First-principles data

Al3GaP2N6 (space group P3m1, No. 156) by PBE → density of electronic states g(E) within roughly 0.4 eV on either side of the Fermi level 0.137 states/eV per atom
tetragonal tungsten trioxide (space group P4/nmm, No. 129), -1.5% equibiaxial strain in (001) by LDA (remark: doubtful) → effective mass of electrons 0.24 m0; vs experimental value: unstrained WO3 (P21/c): electron mass = 0.9 m_e (298 K, approximate value)
SnZrPb2O6 (space group P4mm, No. 99), ε_[001] = -2.4%, uniaxial by PBE → calculated minimum vertical band gap 2.470 eV
monoclinic sodium hydroxide by PBEsol → lowest q = 0 optical phonon frequency ν_opt (minus sign if imaginary) -372.0 cm⁻¹, average high-frequency dielectric constant 2.437, directionally averaged long-wavelength refractive index 1.561; vs experimental value: NaOH (orthorhombic, Cmcm): refractive index = 1.457 (at 589 nm, least principal value)